Simulation summary

BaZrN2 [R-3m, #166] / DFT-LDA / near-Fermi-level density of states (DOS, window half-width ≈ 0.2 eV): 0.185 states/eV per atom / average Fermi velocity: 3.036 10⁵ m/s / arithmetic mean of the Voigt and Reuss shear moduli: 100.6 GPa / polycrystalline Young's modulus (Hill): 249.2 GPa / c11: 290.7 GPa / c12: 82.79 GPa
C20H16Br4FeS8Se8 [P-1], -0.8% biaxial strain in the (010) plane / DFT-LDA / near-Fermi-level density of states (DOS, window half-width ≈ 0.4 eV): 0.118 states/eV per atom / spin polarization around the Fermi energy: -40.92 % / maximum spin magnetic moment on a single atom: 3.488 μ_B
InGaPSb [P2221, #17], +3% equibiaxial strain in (001) / SG4 / calculated band gap: 0.00 eV
AlB2-type NbB2 [P6/mmm], +2.4% biaxial strain in the (10-10) plane / PBEsol+DMFT / long-time d-shell moment in the paramagnet (maximum over sites): 0.061 μ_B / largest instantaneous d-shell magnetic moment: 1.682 μ_B / effective mass enhancement: 1.072
SbNO [Cc, #9] / HSE06+BSE / electron–hole binding energy of the lowest direct excitonic state: 0.780 eV / E_opt (first bright exciton): 2.295 eV
Pb3HgSSe3 [Cm] / MACE-MPA-0 (machine-learned potential) / volume: 30.7 Å3/atom
MoReS4 [P-6m2, #187] / SCAN / magnetization M: 0.12 Bohr magnetons per atom
In2O [Imma, #74] / GGA-PBEsol / optical reflectance for 589 nm light: 59.77 % / n(589 nm): 2.089 / optical extinction coefficient at a wavelength of 589 nm: 3.351 / n(193 nm): 0.856 / optical extinction coefficient at a wavelength of 193 nm: 1.735
VCdBr4 [C2/m, #12], parallel spins / PBEsol+U / magnetization M: 0.50 Bohr magnetons per atom
Sc3P2Bi [P63/mmc, #194], -1.5% [0001] uniaxial strain / HSE / calculated band gap: 0.00 eV
Hf5Zn4Al [P4/mmm, #123] / r²SCAN / bulk elastic modulus: 124 GPa
AuAlSe2 [I-42d, #122] / AM05 (remark: doubtful: the gap is so narrow that the bands may be inverted) / hole effective mass (harmonic mean over directions): 0.117 m_e
LaHg2Zn [Fm-3m] / GGA-PBEsol / bulk elastic modulus: 69 GPa
SrCaS2O8 [R-3] / r²SCAN+rVV10 / calculated band gap: 6.87 eV
Cu2B2S3Se [Pc, #7], -3% [100] uniaxial strain / r²SCAN / volume: 14.5 Å3/atom
Mg6Te5Se [C2/m, #12] / GGA-PBEsol / volume: 24.8 Å3/atom